SiH3SiH2 adsorbed at Co/Si-terminated CoSi(100) with 0.6 nm⁻² of pre-adsorbed iPr-dad (1.56 nm² cell, iPr-dad: 1,4-diisopropyl-1,4-diazabutadiene) was studied in rev-vdW-DF2, where its shortest bond from adsorbate Si to surface Co equals 2.27 Å, its shortest bond from adsorbate Si to surface Si equals 2.78 Å, its shortest bond from adsorbate H to surface Co equals 1.53 Å, its longest Si-H bond length within the adsorbate equals 1.80 Å and its Si-Si bond length within the adsorbate equals 2.41 Å.

SiH2I* on CoSi2(111) (Si-terminated) with 9.0 Cl per nm² pre-adsorbed (slab cell with a surface area of 1.12 nm²) was studied in rev-vdW-DF2 (remark: the surface itself rearranges; the layer rearranges into a higher form than its reference, and a lower one may exist; may include a further rebuilding of the surface), where its shortest bond from adsorbate Si to surface Co equals 2.36 Å, its shortest bond from adsorbate Si to surface Si equals 2.90 Å, its Si-H bond length within the adsorbate equals 1.48 Å and its Si-I bond length within the adsorbate equals 2.55 Å.